Computed values

When Si–N bond cleavage in the silicon nitride cluster model SiH(OH)2-NHSiH3 by HF with HCl in aqueous solution (associative route in 1 M pre-associated etchant with 3 extra explicit solvent waters) is calculated with r2SCAN-D4/SMD//B3LYP-D4 (remark: this method missed its lab check; the change with temperature is unreliable; ωB97M-V's Si-N barriers are far below those from measured etch rates), the log10 of the Eyring rate per bond in s⁻¹ (80 °C, 1 mol/L of preassociated etchant) is 7.7.